Relaxed structures from a DFT study of these cases:
- an N vacancy with added H near the interface of Si3N4 on the polar faces of GaN
- an N vacancy near the interface of Si3N4 on the polar faces of GaN

They can include metastable forms and reference structures, such as a clean host or a free molecule. Learned potentials proposed many of the starting structures, and made any amorphous part.

A periodic cell (Ga75H22N145Si50, charge +1, net moment 1 μB), relaxed in r2SCAN:
292
Lattice="11.4786 0 0 -0.4415 11.4701 0 -0.2932 -0.2245 23.9293" pbc="T T T"
H 7.255 10.283 0.03
N 10.158 1.222 0.448
N 0.029 6.623 0.549
N 9.18 4.397 0.69
N 1.683 0.422 0.848
N 6.99 1.954 0.802
N 3.834 2.706 0.843
N 0.759 3.559 0.84
N 6.127 4.972 0.769
N 2.164 8.849 0.842
N 10.537 9.626 0.792
N 4.298 11.083 0.788
N 3.052 5.77 0.872
N 8.301 7.346 0.935
N 5.262 8.071 0.901
N 7.418 10.393 1.02
Ga 8.736 2.489 1.25
Ga 9.232 10.962 1.325
Ga 6.527 0.261 1.45
Ga 0.401 1.671 1.36
Ga 5.688 3.161 1.408
Ga 10.948 4.868 1.423
Ga 4.748 6.255 1.418
Ga 1.779 7.022 1.373
Ga 10.132 7.831 1.354
Ga 0.838 10.173 1.395
Ga 3.369 0.893 1.459
Ga 2.58 4.078 1.468
Ga 7.842 5.551 1.464
Ga 3.915 9.329 1.499
Ga 6.996 8.604 1.566
N 0.356 1.731 3.34
N 8.797 2.489 3.269
N 10.968 4.825 3.346
N 10.103 7.835 3.319
N 9.22 10.922 3.31
N 6.534 0.18 3.407
N 3.472 0.935 3.41
N 5.651 3.245 3.37
N 2.569 3.993 3.412
N 7.872 5.536 3.386
N 4.811 6.309 3.391
N 1.687 7.08 3.363
N 3.909 9.351 3.421
N 0.811 10.11 3.373
N 7.001 8.599 3.472
Ga 1.679 0.439 3.989
Ga 10.093 1.223 3.99
Ga 7.012 1.982 3.952
Ga 3.897 2.722 4.026
Ga 0.802 3.499 3.998
Ga 9.212 4.252 3.975
Ga 6.095 5.015 4.014
Ga 3.02 5.798 3.985
Ga -0.057 6.595 4.026
Ga 8.35 7.322 4.017
Ga 2.121 8.851 4.029
Ga 10.529 9.63 3.988
Ga 7.456 10.411 4.014
Ga 5.23 8.073 4.065
Ga 4.343 11.145 4.058
N 7.008 1.968 5.927
N 9.222 4.254 5.929
N 1.686 0.441 5.967
N 10.098 1.206 5.957
N 3.896 2.728 5.979
N 0.811 3.499 5.958
N 6.104 5.014 5.958
N 3.016 5.797 5.955
N -0.075 6.58 5.983
N 8.34 7.322 5.964
N 5.235 8.084 6.007
N 2.133 8.863 5.983
N 10.527 9.62 5.96
N 7.457 10.389 5.975
N 4.343 11.145 6.006
Ga 7.88 5.524 6.532
Ga 6.562 0.19 6.593
Ga 3.445 0.95 6.619
Ga 0.383 1.72 6.622
Ga 8.764 2.471 6.571
Ga 5.67 3.22 6.577
Ga 2.579 4.014 6.598
Ga 10.984 4.779 6.585
Ga 4.78 6.288 6.596
Ga 1.708 7.077 6.601
Ga 10.08 7.858 6.631
Ga 7.014 8.598 6.593
Ga 3.899 9.357 6.618
Ga 0.81 10.137 6.626
Ga 9.221 10.898 6.611
N 8.763 2.468 8.529
N 5.661 3.201 8.532
N 11.003 4.788 8.543
N 7.868 5.498 8.466
N 4.786 6.279 8.549
N 6.556 0.17 8.559
N 3.449 0.951 8.58
N 0.399 1.722 8.602
N 2.585 4.016 8.564
N 1.708 7.085 8.552
N 10.054 7.881 8.618
N 7.021 8.59 8.565
N 3.904 9.339 8.565
N 0.818 10.136 8.605
N 9.226 10.9 8.575
Ga 9.223 4.262 9.083
Ga 6.104 4.979 9.122
Ga -0.064 6.603 9.149
Ga 10.098 1.218 9.19
Ga 6.995 1.956 9.175
Ga 3.895 2.735 9.212
Ga 0.843 3.51 9.235
Ga 3.012 5.798 9.203
Ga 8.29 7.26 9.192
Ga 5.245 8.066 9.152
Ga 2.142 8.855 9.229
Ga 7.461 10.386 9.182
Ga 4.326 11.13 9.17
Ga 1.713 0.436 9.288
Ga 10.547 9.678 9.297
N 9.218 4.352 11.02
N 10.077 1.274 11.132
N 7 1.949 11.149
N 6.138 4.957 11.085
N -0.103 6.693 11.075
N 5.336 8.04 11.095
N 7.465 10.404 11.149
N 4.294 11.09 11.111
N 3.901 2.764 11.175
N 0.838 3.557 11.24
N 3.018 5.828 11.16
N 2.181 8.842 11.19
N 1.746 0.457 11.282
N 10.613 9.825 11.336
Ga 7.899 5.725 11.396
Ga 10.972 4.898 11.622
Ga 6.492 0.14 11.713
Ga 8.768 2.577 11.672
Ga 4.831 6.247 11.697
Ga 7.141 8.573 11.685
Ga 3.982 9.273 11.743
Ga 5.678 3.204 11.77
Ga 1.67 7.076 11.818
Ga 10.065 8.024 11.751
Ga 3.52 0.974 11.851
Ga 0.364 1.735 11.853
Ga 2.615 4.07 11.923
Ga 9.15 11.037 11.873
Ga 0.983 10.136 12.026
H 0.201 1.549 13.388
N 6.098 -0.054 13.538
H 3.874 1.145 13.457
N 8.914 2.961 13.53
N 8.091 5.827 13.539
N 10.762 5.23 13.558
N 5.143 6.058 13.607
N 10.019 7.838 13.646
N 6.995 8.281 13.583
H 7.097 5.636 13.742
N 1.404 7.128 13.744
N 4.062 8.654 13.74
N 2.956 4.309 13.8
N 9.021 0.003 13.932
N 5.571 3.123 13.854
H -0.059 4.546 13.99
Si 9.173 4.56 14.039
N 1.582 9.822 13.971
H 6.547 3.318 14.101
H 4.275 9.593 14.117
Si 8.438 7.538 14.167
Si 5.492 7.617 14.2
Si -0.202 6.841 14.28
H 0.434 2.678 14.434
Si 4.561 4.627 14.363
Si 5.534 1.287 14.534
Si 2.383 8.339 14.493
H 9.325 10.985 14.484
Si 6.951 11.177 14.62
Si 8.809 1.716 14.7
N 0.529 3.436 15.118
N 7.223 1.374 15.245
Si 2.164 3.916 15.263
Si 0.888 10.604 15.257
N 1.498 0.816 15.497
N 9.183 4.363 15.708
N 10.66 10.642 15.677
N 3.35 2.736 15.835
N 4.63 0.438 15.893
N 10.079 1.851 15.888
N 5.695 7.649 15.905
N 8.47 7.876 15.866
N 6.585 10.172 15.927
N -0.391 6.787 16.017
N 4.713 4.82 16.088
Si 10.594 3.473 16.156
N 2.802 8.039 16.172
Si -0.127 0.807 16.278
Si 3 1.174 16.276
H 9.047 5.153 16.327
N 1.95 5.255 16.4
Si 7.029 8.595 16.462
Si 9.812 7.59 16.916
Si 4.371 7.921 16.91
N 1.286 10.034 16.896
Si 5.26 10.863 16.922
Si 4.527 3.325 16.978
H 6.405 2.039 17.055
Si 3.447 5.384 17.209
Si 0.498 5.746 17.162
Si -0.368 10.204 17.304
N 4.245 9.57 17.533
N 11.05 4.209 17.599
Si 2.505 9.167 17.61
N 5.68 2.339 17.711
H 6.806 6.043 17.838
N 2.581 1.348 17.923
N 10.305 8.917 17.947
N -0.161 0.322 17.997
N 9.389 6.432 18.088
N 4.068 6.688 18.102
N 6.845 0.112 18.172
N 3.489 3.989 18.193
N 7.082 8.761 18.164
H 2.052 0.6 18.346
N 0.598 6.742 18.59
H 8.71 2.135 18.698
Si 7.918 5.986 18.8
Si 2.666 2.721 18.94
Si 7.365 10.357 18.891
N 9.633 2.2 19.119
Si 10.049 3.878 19.052
Si 5.901 1.266 19.155
N 8.347 4.42 19.334
N 2.1 8.843 19.337
Si 10.353 0.682 19.425
Si 10.56 6.503 19.379
N 8.974 10.667 19.505
Si 6.497 8.118 19.734
Si 10.105 9.292 19.655
Si 4.274 6.268 19.833
Si 1.6 7.261 19.948
N 4.97 -0.077 19.953
N 1.292 3.019 19.965
N 3.813 2.287 20.117
N 10.924 4.965 20.071
N 5.422 4.893 20.168
N 2.56 5.851 20.269
N 7.494 6.852 20.253
N 9.892 7.763 20.32
N 4.888 7.916 20.277
N 6.635 9.748 20.325
N 6.397 2.466 20.365
Si 7.11 4.03 20.441
N 2.136 0.312 20.506
Si 1.119 4.643 20.617
N -0.034 9.883 20.604
Si 1.712 10.057 20.59
Si 3.77 0.729 20.801
Si 4.891 3.358 20.759
Si 4.773 9.729 20.812
N 10.982 0.929 21.136
Si 1.124 1.589 21.058
H -0.392 10.698 21.12
Si 8.69 7.364 21.48
H 0.159 8.224 21.526
N 0.699 7.359 21.563
N 3.13 9.869 21.681
Si 7.254 10.089 21.927
N 8.357 0.279 22.151
N 7.359 4.294 22.178
N 0.768 4.821 22.324
N 8.2 8.74 22.326
N 4.511 3.627 22.416
N 9.544 6.018 22.367
N 5.523 10.138 22.411
H 7.557 0.82 22.503
N 4.072 0.93 22.477
Si 9.798 1.25 22.506
N 1.67 2.292 22.54
N 10.116 3.025 22.525
H 5.489 6.112 22.569
Si -0.166 6.23 22.656
Si 8.965 4.387 22.843
Si 5.781 4.714 22.949
Si 0.376 3.343 23.048
Si 4.044 10.818 22.968
Si 3.423 2.396 23.052
H 1.928 8.623 23.749
H 10.174 9.388 23.7
H 5.008 7.903 23.81
H 7.953 7.274 23.853

A periodic cell (Ga75H22N145Si50, charge +1, net moment 1 μB), relaxed in r2SCAN:
292
Lattice="11.4786 0 0 -0.4415 11.4701 0 -0.2932 -0.2245 23.9293" pbc="T T T"
H 7.253 10.286 0.03
N 10.157 1.225 0.449
N 0.029 6.624 0.55
N 9.18 4.399 0.691
N 1.681 0.424 0.848
N 6.989 1.957 0.803
N 3.834 2.707 0.843
N 0.758 3.561 0.841
N 6.127 4.974 0.77
N 2.162 8.85 0.843
N 10.535 9.628 0.793
N 4.298 11.084 0.786
N 3.051 5.771 0.875
N 8.3 7.348 0.935
N 5.26 8.072 0.902
N 7.416 10.395 1.02
Ga 8.734 2.491 1.252
Ga 9.23 10.965 1.326
Ga 6.526 0.263 1.45
Ga 0.399 1.673 1.362
Ga 5.687 3.163 1.41
Ga 10.947 4.869 1.425
Ga 4.747 6.255 1.419
Ga 1.778 7.023 1.375
Ga 10.13 7.833 1.355
Ga 0.836 10.176 1.396
Ga 3.368 0.894 1.458
Ga 2.579 4.078 1.469
Ga 7.841 5.552 1.465
Ga 3.912 9.331 1.499
Ga 6.994 8.606 1.567
N 0.351 1.733 3.343
N 8.793 2.493 3.273
N 10.963 4.827 3.348
N 10.098 7.838 3.321
N 9.216 10.925 3.311
N 6.529 0.183 3.407
N 3.468 0.937 3.411
N 5.647 3.248 3.372
N 2.564 3.993 3.413
N 7.869 5.539 3.388
N 4.807 6.309 3.392
N 1.682 7.082 3.364
N 3.904 9.354 3.421
N 0.806 10.113 3.374
N 6.997 8.602 3.473
Ga 1.675 0.441 3.991
Ga 10.088 1.227 3.994
Ga 7.008 1.984 3.955
Ga 3.893 2.723 4.027
Ga 0.797 3.501 4
Ga 9.207 4.255 3.981
Ga 6.092 5.017 4.017
Ga 3.015 5.798 3.985
Ga -0.062 6.597 4.028
Ga 8.346 7.324 4.019
Ga 2.116 8.854 4.029
Ga 10.525 9.633 3.99
Ga 7.452 10.415 4.013
Ga 5.224 8.074 4.064
Ga 4.339 11.148 4.058
N 7.003 1.971 5.931
N 9.212 4.26 5.936
N 1.68 0.444 5.97
N 10.091 1.211 5.962
N 3.891 2.729 5.981
N 0.801 3.502 5.96
N 6.1 5.016 5.962
N 3.007 5.797 5.954
N -0.084 6.581 5.985
N 8.332 7.327 5.967
N 5.224 8.085 6.005
N 2.125 8.866 5.982
N 10.52 9.624 5.962
N 7.451 10.396 5.974
N 4.338 11.147 6.006
Ga 7.872 5.532 6.544
Ga 6.556 0.194 6.596
Ga 3.439 0.951 6.623
Ga 0.376 1.722 6.626
Ga 8.758 2.478 6.58
Ga 5.664 3.222 6.583
Ga 2.569 4.013 6.598
Ga 10.974 4.781 6.593
Ga 4.771 6.286 6.593
Ga 1.699 7.079 6.601
Ga 10.075 7.862 6.632
Ga 7.002 8.606 6.583
Ga 3.889 9.361 6.616
Ga 0.803 10.14 6.629
Ga 9.215 10.901 6.614
N 8.754 2.48 8.538
N 5.655 3.204 8.537
N 7.857 5.52 8.486
N 4.771 6.272 8.543
N 1.695 7.087 8.549
N 6.55 0.174 8.564
N 3.445 0.949 8.585
N 0.391 1.722 8.606
N 2.571 4.009 8.562
N 10.987 4.791 8.552
N 10.043 7.885 8.621
N 6.997 8.604 8.553
N 3.891 9.345 8.563
N 0.809 10.138 8.609
N 9.219 10.904 8.579
Ga 9.204 4.279 9.108
Ga 6.096 4.983 9.134
Ga 5.219 8.06 9.136
Ga 10.088 1.224 9.195
Ga 6.99 1.96 9.185
Ga 3.887 2.736 9.212
Ga 0.827 3.511 9.242
Ga 2.994 5.793 9.194
Ga -0.075 6.604 9.157
Ga 8.272 7.279 9.17
Ga 2.132 8.855 9.231
Ga 7.454 10.393 9.184
Ga 4.324 11.13 9.178
Ga 1.707 0.438 9.292
Ga 10.541 9.681 9.306
N 9.186 4.375 11.034
N 10.066 1.269 11.135
N 6.094 4.932 11.084
N 2.987 5.81 11.144
N -0.106 6.693 11.079
N 5.318 8.018 11.077
N 4.305 11.082 11.126
N 6.999 1.93 11.158
N 3.887 2.753 11.176
N 0.814 3.551 11.24
N 2.183 8.84 11.191
N 7.469 10.338 11.161
N 1.75 0.459 11.293
N 10.626 9.835 11.343
Ga 7.222 8.405 11.491
Ga 10.953 4.903 11.643
Ga 7.814 5.644 11.597
Ga 6.514 0.109 11.724
Ga 8.766 2.581 11.683
Ga 4.791 6.232 11.677
Ga 3.989 9.259 11.737
Ga 3.527 0.968 11.839
Ga 5.664 3.183 11.774
Ga 1.667 7.071 11.818
Ga 10.092 8.034 11.778
Ga 0.353 1.732 11.86
Ga 2.593 4.058 11.923
Ga 9.146 11.026 11.87
Ga 0.99 10.137 12.032
H 0.197 1.539 13.395
H 3.949 1.16 13.472
N 8.937 2.989 13.527
N 8.111 5.837 13.533
N 6.998 8.223 13.525
N 6.142 -0.041 13.56
N 10.805 5.225 13.574
N 5.038 6.059 13.579
N 1.43 7.131 13.745
N 10.057 7.866 13.676
N 4.079 8.663 13.742
N 5.573 3.13 13.841
N 2.947 4.268 13.796
H 6.976 9.212 13.757
N 9.023 0.038 13.954
H -0.017 4.544 13.994
Si 9.157 4.609 14.034
N 1.596 9.83 13.972
H 6.543 3.355 14.086
H 4.3 9.596 14.127
Si 8.488 7.404 14.16
Si 5.433 7.544 14.21
Si 4.556 4.611 14.348
Si -0.175 6.837 14.282
H 0.436 2.671 14.445
Si 5.495 1.303 14.512
Si 2.393 8.345 14.491
H 9.334 11.03 14.504
Si 8.818 1.776 14.712
Si 6.972 11.284 14.684
N 0.541 3.416 15.14
N 7.222 1.442 15.276
Si 2.171 3.901 15.268
Si 0.892 10.607 15.257
N 1.509 0.816 15.5
N 9.196 4.37 15.705
N 10.665 10.652 15.676
N 3.37 2.725 15.837
N 8.471 7.858 15.847
N 4.634 0.426 15.892
N 10.082 1.862 15.907
N 5.701 7.655 15.893
N 6.606 10.167 15.904
N -0.375 6.787 16.022
N 4.714 4.818 16.075
Si 10.6 3.486 16.158
N 2.811 8.039 16.17
Si -0.118 0.818 16.281
Si 3.008 1.168 16.284
H 9.018 5.135 16.343
N 1.956 5.249 16.399
Si 7.046 8.585 16.463
Si 9.819 7.586 16.906
Si 4.377 7.919 16.911
N 1.288 10.03 16.895
Si 5.26 10.854 16.916
H 6.411 2.039 17.046
Si 4.54 3.326 16.977
Si 3.454 5.38 17.201
Si 0.505 5.745 17.165
Si -0.367 10.207 17.3
N 4.253 9.564 17.533
N 11.057 4.214 17.605
Si 2.507 9.165 17.608
N 5.689 2.336 17.709
H 6.811 6.043 17.837
N 2.585 1.347 17.928
N 10.303 8.919 17.938
N -0.154 0.324 17.999
N 9.394 6.436 18.086
N 4.079 6.683 18.097
N 6.849 0.103 18.16
N 3.5 3.989 18.191
N 7.088 8.758 18.159
H 2.043 0.607 18.347
N 0.604 6.744 18.593
H 8.729 2.136 18.67
Si 7.925 5.987 18.798
Si 2.672 2.724 18.94
Si 7.371 10.355 18.887
Si 5.909 1.265 19.148
N 9.637 2.201 19.123
Si 10.056 3.88 19.054
N 8.353 4.421 19.333
N 2.108 8.844 19.336
Si 10.358 0.683 19.425
Si 10.565 6.505 19.377
N 8.978 10.667 19.502
Si 10.109 9.291 19.649
Si 6.501 8.116 19.733
Si 4.28 6.265 19.831
N 4.976 -0.076 19.95
N 1.298 3.021 19.965
Si 1.605 7.262 19.95
N 3.817 2.29 20.118
N 10.927 4.969 20.074
N 5.428 4.892 20.167
N 2.567 5.853 20.269
N 7.499 6.853 20.251
N 9.897 7.765 20.319
N 4.892 7.915 20.273
N 6.639 9.747 20.321
N 6.403 2.464 20.363
Si 7.116 4.029 20.439
N 2.141 0.314 20.507
Si 1.123 4.645 20.618
N -0.028 9.884 20.596
Si 1.717 10.059 20.587
Si 3.776 0.731 20.799
Si 4.898 3.357 20.759
Si 4.777 9.73 20.809
N 10.987 0.93 21.137
Si 1.128 1.591 21.057
H -0.388 10.698 21.113
Si 8.695 7.365 21.479
H 0.163 8.225 21.526
N 0.703 7.361 21.565
N 3.135 9.87 21.678
Si 7.257 10.089 21.924
N 8.361 0.279 22.149
N 7.363 4.293 22.177
N 0.772 4.822 22.325
N 8.203 8.741 22.324
N 4.517 3.627 22.416
N 9.547 6.02 22.367
N 5.527 10.139 22.408
H 7.559 0.821 22.497
N 4.076 0.931 22.475
Si 9.801 1.252 22.506
N 1.673 2.293 22.54
N 10.119 3.026 22.525
H 5.494 6.112 22.569
Si -0.163 6.231 22.657
Si 8.967 4.388 22.843
Si 5.785 4.715 22.949
Si 0.379 3.345 23.048
Si 4.048 10.819 22.965
Si 3.426 2.397 23.051
H 1.924 8.624 23.75
H 10.172 9.39 23.701
H 5.006 7.903 23.811
H 7.952 7.275 23.854

A periodic cell (Ga75H22N145Si50, charge +1, net moment 1 μB), relaxed in r2SCAN:
292
Lattice="11.4786 0 0 -0.4415 11.4701 0 -0.2932 -0.2245 23.9293" pbc="T T T"
H 7.249 10.289 0.028
N 10.156 1.222 0.447
N 0.028 6.622 0.55
N 9.18 4.397 0.69
N 1.68 0.422 0.847
N 6.988 1.956 0.801
N 3.833 2.706 0.842
N 0.757 3.559 0.84
N 6.126 4.973 0.769
N 2.16 8.849 0.843
N 10.534 9.627 0.793
N 4.298 11.082 0.785
N 3.05 5.771 0.873
N 8.299 7.347 0.933
N 5.26 8.072 0.9
N 7.415 10.394 1.018
Ga 8.733 2.49 1.251
Ga 9.229 10.963 1.326
Ga 0.398 1.671 1.362
Ga 5.686 3.162 1.409
Ga 10.947 4.868 1.425
Ga 4.745 6.255 1.419
Ga 1.777 7.022 1.376
Ga 10.129 7.832 1.355
Ga 0.834 10.174 1.397
Ga 6.525 0.263 1.45
Ga 3.367 0.893 1.457
Ga 2.578 4.078 1.468
Ga 7.84 5.552 1.464
Ga 3.911 9.33 1.499
Ga 6.993 8.606 1.565
N 0.35 1.734 3.341
N 8.791 2.494 3.271
N 10.962 4.828 3.347
N 10.097 7.838 3.32
N 9.215 10.925 3.31
N 6.528 0.184 3.406
N 3.467 0.938 3.409
N 5.646 3.25 3.37
N 2.563 3.995 3.412
N 7.867 5.54 3.386
N 4.806 6.31 3.391
N 1.681 7.082 3.364
N 3.903 9.354 3.42
N 0.805 10.113 3.374
N 6.996 8.602 3.471
Ga 1.674 0.442 3.989
Ga 10.086 1.227 3.992
Ga 7.006 1.986 3.954
Ga 3.892 2.725 4.025
Ga 0.796 3.502 3.999
Ga 9.206 4.257 3.98
Ga 6.091 5.019 4.017
Ga 3.014 5.8 3.986
Ga -0.064 6.598 4.03
Ga 8.344 7.325 4.02
Ga 2.115 8.854 4.029
Ga 10.523 9.632 3.99
Ga 7.45 10.415 4.014
Ga 5.224 8.075 4.064
Ga 4.337 11.148 4.057
N 7.001 1.974 5.928
N 9.21 4.263 5.935
N 1.678 0.446 5.966
N 10.088 1.213 5.959
N 3.89 2.733 5.978
N 0.801 3.505 5.958
N 6.099 5.02 5.961
N 3.007 5.801 5.955
N -0.087 6.585 5.988
N 8.331 7.329 5.966
N 5.225 8.087 6.005
N 2.124 8.868 5.982
N 10.517 9.624 5.963
N 7.449 10.395 5.974
N 4.336 11.149 6.004
Ga 7.87 5.536 6.547
Ga 6.553 0.197 6.594
Ga 3.438 0.956 6.617
Ga 0.374 1.725 6.62
Ga 8.755 2.481 6.576
Ga 5.663 3.227 6.582
Ga 2.569 4.017 6.597
Ga 10.973 4.783 6.591
Ga 4.771 6.291 6.597
Ga 1.698 7.081 6.601
Ga 10.068 7.863 6.639
Ga 7.004 8.604 6.592
Ga 3.89 9.362 6.615
Ga 0.801 10.142 6.626
Ga 9.211 10.904 6.612
N 8.752 2.484 8.532
N 5.653 3.212 8.535
N 7.856 5.522 8.484
N 4.773 6.282 8.547
N 6.547 0.179 8.559
N 3.441 0.956 8.577
N 0.389 1.727 8.599
N 2.572 4.016 8.56
N 10.988 4.794 8.551
N 1.694 7.09 8.552
N 10.037 7.887 8.631
N 7.002 8.601 8.558
N 3.891 9.348 8.56
N 0.807 10.141 8.607
N 9.215 10.909 8.577
Ga 9.202 4.282 9.101
Ga 6.097 4.989 9.139
Ga 5.227 8.07 9.146
Ga 10.086 1.23 9.186
Ga 6.986 1.965 9.18
Ga 3.887 2.741 9.211
Ga 0.831 3.514 9.236
Ga 2.999 5.798 9.196
Ga -0.076 6.607 9.152
Ga 8.26 7.276 9.221
Ga 2.133 8.859 9.226
Ga 7.447 10.391 9.178
Ga 4.317 11.136 9.17
Ga 1.706 0.444 9.283
Ga 10.537 9.687 9.294
N 9.194 4.374 11.03
N 10.065 1.28 11.126
N 6.104 4.954 11.091
N 2.992 5.82 11.147
N -0.11 6.694 11.087
N 5.307 8.039 11.085
N 7.458 10.379 11.146
N 4.288 11.094 11.11
N 6.994 1.948 11.153
N 3.889 2.763 11.171
N 0.822 3.554 11.239
N 2.174 8.844 11.188
N 1.74 0.462 11.275
N 10.608 9.827 11.36
Ga 10.957 4.895 11.625
Ga 7.838 5.682 11.565
Ga 6.49 0.135 11.711
Ga 8.761 2.588 11.675
Ga 4.798 6.249 11.697
Ga 10.031 8.011 11.683
Ga 7.125 8.533 11.659
Ga 3.976 9.28 11.743
Ga 5.663 3.201 11.776
Ga 1.669 7.077 11.81
Ga 3.514 0.978 11.853
Ga 0.353 1.734 11.85
Ga 2.603 4.064 11.922
Ga 9.133 11.045 11.857
Ga 0.985 10.145 12.01
H 0.199 1.531 13.386
N 6.103 -0.033 13.54
H 3.852 1.142 13.454
N 8.944 2.979 13.526
N 8.187 5.85 13.5
N 10.821 5.231 13.571
N 5.039 6.096 13.595
N 7.003 8.284 13.565
N 1.448 7.127 13.749
N 10.07 7.884 13.704
N 4.082 8.687 13.739
N 2.952 4.283 13.797
N 9.022 0.017 13.919
N 5.574 3.134 13.852
H 0.004 4.544 13.99
Si 9.173 4.596 14.03
N 1.576 9.808 13.967
H 6.546 3.363 14.085
H 10.271 8.821 14.068
H 4.303 9.626 14.111
Si 8.372 7.422 14.16
Si 5.5 7.609 14.181
Si -0.114 6.772 14.315
H 0.443 2.666 14.433
Si 4.561 4.644 14.35
Si 5.552 1.31 14.54
Si 2.422 8.348 14.49
H 9.327 11.022 14.479
Si 6.957 11.19 14.617
Si 8.815 1.74 14.691
N 0.543 3.415 15.125
N 7.236 1.388 15.249
Si 2.177 3.898 15.263
Si 0.919 10.603 15.261
N 1.511 0.809 15.502
N 9.204 4.362 15.7
N 10.68 10.616 15.657
N 3.366 2.728 15.84
N 8.485 7.864 15.846
N 4.644 0.438 15.895
N 10.086 1.841 15.884
N 5.711 7.65 15.892
N 6.604 10.176 15.921
N -0.369 6.774 16.03
N 4.713 4.822 16.08
Si 10.603 3.466 16.15
N 2.819 8.036 16.17
Si -0.121 0.796 16.268
Si 3.015 1.17 16.283
H 9.038 5.13 16.338
N 1.954 5.244 16.399
Si 7.044 8.595 16.448
Si 9.814 7.571 16.915
Si 4.391 7.917 16.902
N 1.301 10.025 16.898
Si 5.274 10.861 16.919
Si 4.54 3.329 16.976
H 6.419 2.044 17.057
Si 3.455 5.383 17.201
Si 0.51 5.724 17.18
Si -0.355 10.188 17.298
N 4.261 9.566 17.529
N 11.057 4.195 17.601
Si 2.524 9.159 17.611
N 5.692 2.343 17.713
H 6.814 6.034 17.832
N 2.587 1.345 17.926
N 10.31 8.905 17.936
N -0.16 0.306 17.982
N 9.396 6.419 18.088
N 4.077 6.686 18.097
N 6.855 0.112 18.171
N 3.498 3.99 18.191
N 7.095 8.757 18.153
H 2.058 0.598 18.35
N 0.605 6.732 18.597
H 8.729 2.121 18.662
Si 7.923 5.976 18.798
Si 2.675 2.721 18.938
Si 7.373 10.353 18.885
N 9.638 2.188 19.112
Si 10.054 3.867 19.053
Si 5.909 1.264 19.154
N 8.352 4.411 19.335
N 2.11 8.837 19.335
Si 10.36 0.672 19.419
Si 10.566 6.493 19.383
N 8.982 10.657 19.499
Si 10.111 9.283 19.648
Si 6.504 8.114 19.725
Si 4.282 6.263 19.829
N 4.976 -0.08 19.95
N 1.301 3.016 19.964
Si 1.608 7.256 19.952
N 3.82 2.285 20.115
N 10.928 4.955 20.072
N 5.429 4.888 20.166
N 7.5 6.848 20.247
N 2.569 5.848 20.271
N 9.897 7.757 20.317
N 4.896 7.912 20.272
N 6.641 9.743 20.319
N 6.402 2.461 20.369
Si 7.116 4.024 20.442
N 2.142 0.309 20.505
Si 1.125 4.638 20.619
N -0.026 9.879 20.591
Si 1.72 10.054 20.586
Si 3.776 0.727 20.798
Si 4.897 3.355 20.759
Si 4.78 9.726 20.808
N 10.988 0.925 21.13
Si 1.129 1.586 21.056
H -0.387 10.692 21.109
Si 8.694 7.359 21.477
H 0.163 8.22 21.524
N 0.703 7.356 21.564
N 3.136 9.865 21.677
Si 7.258 10.084 21.922
N 8.362 0.274 22.145
N 7.362 4.292 22.178
N 0.772 4.818 22.325
N 8.205 8.736 22.322
N 4.514 3.626 22.415
N 9.547 6.015 22.364
N 5.528 10.136 22.406
H 7.56 0.816 22.492
N 4.076 0.928 22.474
Si 9.8 1.247 22.504
N 1.672 2.289 22.539
N 10.118 3.022 22.522
H 5.491 6.111 22.566
Si -0.163 6.227 22.658
Si 8.967 4.385 22.843
Si 5.783 4.713 22.949
Si 0.377 3.341 23.048
Si 4.049 10.816 22.965
Si 3.425 2.394 23.05
H 1.923 8.623 23.75
H 10.171 9.388 23.701
H 5.005 7.902 23.81
H 7.952 7.276 23.852
